Within HSE06, tetragonal KCdF2Br in P4/mmm, #123 is found to have a D_calc of 4.028 g/cm^3, an average nearest-neighbor distance of 2.531 Å, a lattice parameter a of 4.478 Å, a unit-cell edge length c of 5.538 Å and a mean distance between the fluorine site and the 2 closest atoms of 2.239 Å.

Within r2SCAN, tetragonal ordered Cs0.5Rb0.5ZnBi in P4mm, #99 is found to have a D_calc of 6.080 g/cm^3, an average nearest-neighbor distance of 3.160 Å, a lattice parameter a of 4.883 Å, a unit-cell edge length c of 8.788 Å and a mean distance between the zinc site and the 4 closest atoms of 2.886 Å.

orthorhombic MoNi5 in Cmmm, #65 was studied in r2SCAN, where its D_calc equals 9.621 g/cm^3, its average nearest-neighbor distance equals 2.483 Å, its lattice parameter a equals 3.566 Å, its lattice parameter b equals 10.54 Å, its unit-cell edge length c equals 3.577 Å and its mean distance between the molybdenum site and the 12 closest atoms equals 2.509 Å.

Within r2SCAN, cubic Li2RhIn in F-43m, #216 is found to have a D_calc of 6.258 g/cm^3, an average nearest-neighbor distance of 2.713 Å, a lattice parameter a of 6.264 Å and a mean distance between the rhodium site and the 8 closest atoms of 2.713 Å.

Within r2SCAN+D3(BJ), Nb2SnS2Se4 in P3m1 is found to have a D_calc of 5.646 g/cm^3, an average nearest-neighbor distance of 2.578 Å, a lattice parameter a of 3.564 Å, a unit-cell edge length c of 18.30 Å and a mean distance between the niobium site and the 6 closest atoms of 2.587 Å.

Within r2SCAN, cubic Sr3PBr3 in Pm-3m, #221 is found to have a D_calc of 3.720 g/cm^3, an average nearest-neighbor distance of 3.099 Å, a lattice parameter a of 6.199 Å and a mean distance between the strontium site and the 6 closest atoms of 3.099 Å.

monoclinic Pb3S2BrCl in Cm, #8 was studied in r2SCAN, where its D_calc equals 5.795 g/cm^3, its average nearest-neighbor distance equals 2.846 Å, its lattice parameter a equals 13.98 Å, its lattice parameter b equals 4.217 Å, its unit-cell edge length c equals 7.972 Å and its β (conventional cell) equals 102.2 °.

CdCl3 in C2 was studied in PBEsol, where its D_calc equals 2.842 g/cm^3, its average nearest-neighbor distance equals 2.391 Å and its mean distance between the chlorine site and the 2 closest atoms equals 2.406 Å.

tetragonal CuPt in P4/mmm, #123 was studied in r2SCAN, where its D_calc equals 15.93 g/cm^3, its average nearest-neighbor distance equals 2.641 Å, its lattice parameter a equals 2.742 Å, its unit-cell edge length c equals 3.586 Å and its mean distance between the copper site and the 12 closest atoms equals 2.675 Å. When CuPt (hongshiite, R-3m) is measured, the density is 15.75 g/cm³.

Within r2SCAN, YSH in P-6m2 is found to have a D_calc of 4.449 g/cm^3, an average nearest-neighbor distance of 2.395 Å, a lattice parameter a of 3.745 Å, a unit-cell edge length c of 3.749 Å and a mean distance between the yttrium site and the 3 closest atoms of 2.162 Å.

Within r2SCAN, tetragonal Au2AgZn in P4/mmm, #123 (P = 16 GPa) is found to have a D_calc of 15.68 g/cm^3, an average nearest-neighbor distance of 2.678 Å, a shortest Au nearest-neighbour distance of 2.629 Å and a volume change of -9.038 %.

Within r2SCAN, half-Heusler MgAuSn is found to have a D_calc of 8.449 g/cm^3, an average nearest-neighbor distance of 2.789 Å, a lattice parameter a of 6.441 Å and a mean distance between the gold site and the 8 closest atoms of 2.789 Å. Measurements on it find a = 6.41 Å (filled zinc blende type).